According to DFT (r2SCAN), an O atom (bonded to 1 In and 2 Ga at 1.84 to 2.18 Å) (the higher in coupling of 2 such) in low-density non-crystalline InGaZnO4 (mass density 5.53 g/cm³) (non-defective cell, melt-quench realization 4) (remark: such values missed their lab check; a learned potential made the glass) has a quadrupole coupling C_Q of ¹⁷O of 5.74 MHz and a field-gradient asymmetry η of 0.35.

According to r2SCAN+rVV10, an antipolar Pbca ZrO2 (001) slab in vacuum (6 cation layers) (2 adsorbed H2O per face per 53 Å² surface unit cell, indices based on a 10.1 × 5.3 × 5.1 Å unit cell) (remark: not checked against measurements) has a surface stress along the cell's 5.26 Å edge (positive if tensile) of 0.51 N/m, a surface stress perpendicular to the cell's 5.26 Å edge (positive if tensile) of 0.72 N/m and a magnitude of the shear surface stress along the cell's 5.26 Å edge of 0.00 N/m.

At the PBE0-D3(BJ) on r2SCAN+rVV10 geometries level, the reaction La-O + NH3 → La-NH2 + H-O of one molecule with one La-O bond in amorphous phase of LaAlO3 (one representative site: d(La–O) = 2.45 Å, attacked La neighbors 6 O, leaving O neighbors 1 Al + 3 La, ∠La–O–X = 99°, 112°, 121° from this bond) (remark: not checked against measurements; a learned potential made the glass; other bonds change too; the search is unsure in glasses with a metal) shows an energy of the molecule beside the bond before it reacts (relative to the free gas and the empty glass) of 1.68 eV.

According to a mean-field microkinetic model on RPBE//rev-vdW-DF2 (worse than guessing on published processes), the IrH(PF3)4/O3 thermal ALD process for Ir on Ir(111) (doses: 10 Pa for 2 s then 100 Pa for 10 s, with 5 s purges) (remark: this model missed its lab check; saturation is unsure, as dense layers rebuild the surface; etching; that may be false, as this functional puts deposition too far uphill; etching may be this functional's error) has a net Ir growth per cycle (100 °C) of -1.6 atoms/nm², a net Ir growth per cycle (200 °C) of -5.8e+06 atoms/nm², a net Ir growth per cycle (300 °C) of -5.3e+06 atoms/nm² and a net Ir growth per cycle (400 °C) of -4.9e+06 atoms/nm².

According to hybrid DFT (HSE06), wurtzite AlN with 16.7% Be and 16.7% Zr on the cation sublattice (fully relaxed Al32Be8Zr8N48 supercell, one special quasi-random structure) has a longitudinal sound speed along c at open circuit of 9.08 km/s.

At the RPBE on rescaled rev-vdW-DF2 geometries level, a substitutional Mo atom in the top layer of Ru(10-10) (remark: the same calculation in rev-vdW-DF2 missed its lab check on pure metals) shows a substitution energy (Mo taken from solid Mo, Ru returned to solid Ru) of -0.27 eV and a segregation energy (from the like site 4.6 Å deep, negative if this site is favored) of -0.02 eV.

At the r2SCAN-D4//ωB97X-D3(BJ) level, the electron-induced heterolysis CoF(OH) → CoF⁺ + OH⁻ in the gas phase (remark: not checked against measurements) shows a thermochemical threshold energy at 0 K of 11.49 eV.

At the transition-state theory on HSE06-D3(BJ)//r2SCAN+rVV10 level, tetrakis(dimethylamido)hafnium adsorbed on a full inhibitor layer of iodoethane (bound by EtI → C2H5* + I*; 1.7 per nm²) on amorphous HfO2 with 6.7 OH per nm² (1.19 nm² cell, gas at 10 Pa) (remark: not checked against measurements; crowded by its periodic images; one patch of a glass that a learned potential made; with estimated vibrations) shows a log10 of the equilibrium fractional coverage by the intact molecule, ignoring reactions (250 °C) of -13.6.

According to rev-vdW-DF2, the reaction CCHCHCHCCHCH2CO* → CCHCHCHCCCH2CO* + H* on Rh(211) (remark: not checked against measurements) has a reaction energy (each species adsorbed separately) of -0.10 eV.

According to r2SCAN+rVV10//rev-vdW-DF2, PO* dissociation to O* + P* over the Si-terminated C54-TiSi2(111) slab (remark: not checked against measurements) has a reaction energy (each species adsorbed separately) of -1.05 eV.

According to hybrid DFT (HSE06), a regular silicon-silicon bond with extra chlorine close to the interface between SiO2 and Si(001) (model 2) (d_int = 1.9 Å (in Si, from interface #1)) (remark: one site in one model; the passivant doesn't stay bonded at the defect) has a net spin moment (charge state -1) of 0.00 μB and an intrinsic atomic orbital (IAO) charge of the Cl atom (charge state -1) of -0.54 e.

At the DFT (PBEsol) level, Ir on Si's site in 3C-SiC (F-43m) (charge +1) (remark: from a small supercell, whose images affect the defect strongly) shows a distance from Ir to C (the 4 nearest C) of 1.97 Å and a stretching force constant between Ir and C (the 4 nearest C) of 12.0 eV/Å².

According to rev-vdW-DF2, RuF4 adsorbed on Al-terminated RuAl(100) precovered with 7.4 C per nm² (1.07 nm² cell) (remark: the surface itself rearranges; the layer rearranges into a lower form than its reference; the layer has a lower arrangement that the search missed; the search may have missed a lower arrangement of the layer) has a net Bader charge on the adsorbate of -2.10 e, a work function change on adsorption of -0.04 eV and a highest harmonic wavenumber of the adsorbate of 460 cm-1.

According to r2SCAN ΔSCF, the Si_Ge–C_Ge complex in Ge (at the measured lattice, charge 0, atom: C with 1 Si at 1.98 Å and 3 Ge at 2.12 Å, part of the defect) (remark: such values missed their lab check; one k-point can split like atoms by about 0.3 eV) has a core-level C 1s binding-energy shift (relative to C on Ge's site at charge 0) of -0.01 eV, an initial-state part of the C 1s shift (relative to C on Ge's site at charge 0) of -0.08 eV and a final-state (screening) part of the C 1s shift (relative to C on Ge's site at charge 0) of 0.07 eV.

At the hybrid DFT (HSE06) level, Al on Ga's site with added H near the interface of amorphous SiO2 on amorphous InGaZnO4 (2.6 Å into the amorphous InGaZnO4 from interface 1) (remark: one site in one model; not checked against measurements) shows a binding energy (positive if bound) relative to interstitial H 6.0 Å into the amorphous InGaZnO4 (Fermi level at the VBM of amorphous InGaZnO4) of 0.16 eV, a binding energy (positive if bound) relative to interstitial H 6.0 Å into the amorphous InGaZnO4 (Fermi level at mid-gap of amorphous InGaZnO4) of 0.16 eV and a binding energy (positive if bound) relative to interstitial H 6.0 Å into the amorphous InGaZnO4 (Fermi level at the CBM of amorphous InGaZnO4) of 0.16 eV.

According to rev-vdW-DF2, Ti(OiPr)4 adsorbed on Mo(110), with half a layer of O in threefold hollows (2×1) (molecular adsorbate, areal density 0.55 nm⁻²) (remark: not checked against measurements; at best metastable, as a reacted form is lower in r2SCAN+rVV10) has an adsorption energy (negative if bound) of -2.14 eV.